DFT results

red lead (Pb3O4), neutral Pb vacancy, Pb-rich by r2SCAN -> formation energy 5.3 eV
orthorhombic LaAu3Zn2 (Cmcm) by r2SCAN -> magnetic moment per atom 0.0 μB/atom
orthorhombic TmAuAl2 (Cmcm), (170) facet by r2SCAN -> specific surface energy 1.4 J m-2
orthorhombic Y2Zr3Ge4 (Pnma) by LDA -> ρ 6.90 g/cm^3, ΔE vs. competing phases 9 meV/atom, density of states at the Fermi energy 0.80 per eV per atom
AgZnGaSe3 (Cc) by r2SCAN -> formation energy per atom -0.6 eV per atom
YbCu4Ga8 (I4/mmm) by r2SCAN -> formation energy per atom -0.2 eV per atom
orthorhombic Ca3VN3 (Cmcm) by HSE06 -> calculated minimum direct band gap 1.89 eV
monoclinic BaSn2S3 (P21/m) by r2SCAN+rVV10 -> bulk modulus B 35 GPa
triclinic CsK15Bi8Cl40 (P1) by HSEsol -> magnetic moment per atom 0.0 μB/atom
inverse trirutile Cr2TeO6, (210) facet by r2SCAN (remark: may be polar) -> specific surface energy 1.5 J m-2
KBi5Nb4O18 (Cm) by HSE06 -> calculated band gap in the presence of spin-orbit coupling 3.90 eV, ρ 7.32 g/cm^3, ΔE vs. competing phases 5 meV/atom
tetragonal ErZn12 (I4/mmm) by OFR2 -> formation energy per atom -0.2 eV per atom
Ruddlesden–Popper K2SrTa2O7 by r2SCAN+rVV10 -> ρ 6.23 g/cm^3, ΔE vs. competing phases -43 meV/atom, cohesive energy per atom 6.40 eV per atom
monoclinic AgMn6(P3O10)(P2O7)2 (P21/m) by r2SCAN+U (remark: the magnetic order is undecided) -> largest site-resolved magnetic moment 4.27 Bohr magnetons, saturation magnetic polarisation Js 0.13 T, energy gain of the FM state over the most stable alternative spin configuration -1 meV per magnetic atom
tetragonal CeHgV2O8 (I-4m2) by r2SCAN -> V/N 14 Å3/atom
tetragonal AgIn5Te8 (P-42m) by r2SCAN+rVV10 -> ρ 5.76 g/cm^3, ΔE vs. competing phases -4 meV/atom, cohesive energy per atom 2.98 eV per atom
triclinic Sr3Al3N5 (P-1) by r2SCAN -> r2SCAN electronic dielectric constant 4.89
trigonal Zr16H (P3m1), nonmagnetic calculation by r2SCAN -> V/N 22 Å3/atom
Cu2BeGeS4 (I-42m), (111) surface by r2SCAN (remark: may be polar) -> specific surface energy 0.6 J m-2
orthorhombic WIr2 (Pnma) by r2SCAN -> bulk modulus B 370 GPa
triclinic Sc7NbW12O48 (P1) by r2SCAN -> formation energy per atom -2.7 eV per atom
tetragonal CdBe4Te5 (I-4), (100) facet by r2SCAN+rVV10 -> specific surface energy 0.7 J m-2
Li4PdSn (P3m1), (11-20) surface by RPBE -> RPBE-calculated sulfur adsorption energy ΔE_S* -2.58 eV
L12 Co3Pt, (110) facet by r2SCAN -> specific surface energy 2.4 J m-2
hexagonal NaCuTe (P63/mmc) by r2SCAN -> ρ 4.96 g/cm^3, ΔE vs. competing phases 18 meV/atom, cohesive energy per atom 3.01 eV per atom
triclinic NiGa11Se30 (P1) by r2SCAN+rVV10 -> ρ 5.07 g/cm^3, ΔE vs. competing phases 54 meV/atom, cohesive energy per atom 3.27 eV per atom
orthorhombic PuNi2Ga (Pmma) by r2SCAN+rVV10 -> largest site-resolved magnetic moment 4.68 Bohr magnetons, saturation magnetic polarisation Js 0.00 T, abs((N_↑ − N_↓)/(N_↑ + N_↓)) at EF 0.00 %, energy gain of the FM state over the most stable alternative spin configuration -14 meV per magnetic atom
triclinic Mn3TeO8 (P1) by r2SCAN+U (remark: the magnetic order is undecided) -> magnetic moment per atom 0.0 μB/atom
tetragonal magnesium antimonate (P42/mnm) by G0W0@r2SCAN, before the exciton -> calculated fundamental gap from G0W0 without electron–hole interaction 3.87 eV
triclinic La2Mn6Rh7TiO24 (P1) by HSE06 -> V/N 11 Å3/atom
trigonal barium perrhenate (P-3m1) by r2SCAN -> ρ 5.17 g/cm^3, ΔE vs. competing phases 39 meV/atom, cohesive energy per atom 5.79 eV per atom; vs experiment: BaRe2O8 (phase not stated): density = 5.91 g/cm³
tetragonal Mg6In2N (P4/mmm), S in an interstitial position by r2SCAN -> interstitial sulfur binding energy 1.44 eV, ΔV on adding one S atom 21.1 Å^3, change in total magnetic moment of the cell on adding one S atom 0.00 Bohr magnetons